HfZrN2 (P3m1) by LDA (remark: doubtful: the k-mesh, or the interpolation on it, may be too coarse) -> density of states within about 0.4 eV of the Fermi energy 0.265 states/eV per atom
rhombohedral NbTaLiAgO₆ (R3, no. 146) by PBE -> volume per atom 12 A^3/atom
trigonal ordered In₀.₅Al₀.₅N (P3m1, no. 156), (0001) biaxial strain, ε = +1% by HSE06@PBE -> computed electronic band gap 2.1 eV [measured: In0.5Al0.5N (alloy, wurtzite, P63mc): optical gap 2.56 eV (film, sputtered on sapphire, degenerate n-type 10^20-10^21 cm-3, Burstein-Moss shifted)]
tetragonal niobium monoarsenide (I4₁md, no. 109), (001) biaxial strain, ε = +2% by PET-OMAD-S (machine-learned potential) -> lowest zone-center optical phonon frequency (negative if imaginary) 137.1 1/cm
SnCdBr₆, 2D form, in the ZnSnBr₆ lattice by PBE+D3(BJ) -> E_vac − E_CBM 5.0 eV
trigonal TaWS₄ (P3̄m1, no. 164) by PBE+D3(BJ) (remark: without LO-TO splitting) -> highest Γ-point phonon frequency 420 1/cm
monoclinic CdGeI₄ (Pm, no. 6), -1.5% axial strain in the [010] direction by PBE+D3(BJ) -> unit-cell parameter a 7.327 Å, lattice parameter b 4.172 Å, lattice parameter c 20.68 Å, ρ_calc 5.458 g/cm^3, mean NN distance 2.993 Å, distance from iodine to the closest atom in its first coordination shell 2.990 Å
monoclinic SiSeI₂ (C2/m, no. 12), in the SiSeBr₂ lattice by PBE -> density of states within about 0.2 eV of the Fermi energy 0.245 states/eV per atom
CdZnS2 (P-4m2) by PBE+D3 -> computed electronic band gap 1.5 eV
hexagonal NbHfN₂ (P6̄m2, no. 187), in the HfMoN₂ lattice by PBE -> density of states within about 0.2 eV of the Fermi energy 0.314 states/eV per atom, ⟨v_F⟩ 4.737 10⁵ m/s
tetragonal Al₅PtCo₂Ru₂ (P4mm, no. 99), -1.2% axial strain in the [001] direction by PBE -> density of states within about 0.2 eV of the Fermi energy 0.434 states/eV per atom, spin polarization near the Fermi level 3.57 %, largest atomic spin magnetic moment 0.365 μ_B, energy difference ΔE with respect to the unstrained lattice 1.577 meV atom⁻¹, applied uniaxial stress (σ > 0 for tension) -3.066 GPa
bcc elemental potassium by PBEsol (remark: doubtful) -> mean NN distance 4.510 Å, unit-cell parameter a 5.208 Å, average distance from the K site to its 8 nearest neighbors 4.510 Å [measured: a = 5.333 Å (bcc, 293 K)]
rhombohedral SrB₂SnO₆ (R3̄, no. 148), in the CaB₂SnO₆ lattice by HSE06@PBE -> computed min. direct gap 6.463 eV
monoclinic ordered Mg₀.₅Zn₀.₅O (Cm, no. 8) by HSE06@PBE -> computed electronic band gap 3.6 eV [measured: Mg0.5Zn0.5O (alloy): band gap 4.5 eV (film)]
tetragonal AgCsF₃ (I4/mcm, no. 140), (100) biaxial strain, ε = -1.2% by PET-OMat-S (machine-learned potential) -> energy difference ΔE with respect to the unstrained lattice 1.241 meV atom⁻¹, mean in-plane normal stress in the tension-positive convention -0.896 GPa
trigonal ordered CdS₀.₇₅Te₀.₂₅ (P3m1, no. 156) by r²SCAN (remark: without LO-TO splitting) -> highest Γ-point phonon frequency 290 1/cm
trigonal Zn₃S₂Te (P3m1, no. 156) by LDA -> E_f -0.7 eV/atom
triclinic ordered HgS₀.₅Se₀.₂₅Te₀.₂₅ (P1, no. 1), 58% unlike-species pairs, P1 ordering by PBE+D3 (remark: doubtful: it includes the strain energy of another functional's geometry) -> E_rel (reference: Cm ordering, 46% unlike pairs) -7.702 meV atom⁻¹
SrPbSn2O6 (I4mm) by optB88-vdW (remark: doubtful) -> hole eff. mass (directional harmonic avg.) 1.313 m_0
trigonal Al₂NP (P3m1, no. 156), (101̄0) biaxial strain, ε = -2.25% by MACE-MPA-0 (machine-learned potential) -> volume per atom 15 A^3/atom
rhombohedral BiAuTeSe (R3m, no. 160) by PW91 -> volume per atom 27 A^3/atom
hexagonal SbAgSn₂Al₂ (P6̄m2, no. 187) by PBE+D3 (remark: doubtful) -> density of states within about 0.2 eV of the Fermi energy 0.341 states/eV per atom
tetragonal ordered Ba₀.₅Ca₀.₅ZrO₃ (P4/mmm, no. 123), in the SrCaZr₂O₆ lattice by r²SCAN -> mean NN distance 2.222 Å, average distance from the Ba site to its 12 nearest neighbors 2.965 Å
rhombohedral ordered Hg₀.₅Zn₀.₅S (R3m, no. 160), (0001) biaxial strain, ε = +1% by PET-OMat-S (machine-learned potential) -> energy difference ΔE with respect to the unstrained lattice 1.524 meV atom⁻¹, mean in-plane normal stress in the tension-positive convention 1.028 GPa